Computed values

Ca2Pd6Te [C2/m] / r2SCAN meta-GGA / bandwidth of hyperbolic dispersion: 0.00 eV / mean interband ε″ (800–2500 nm): 29
tetragonal Cs₂SeCl₄ [I4/mmm, no. 139] / r2SCAN+rVV10 / V/N: 36 Å³/atom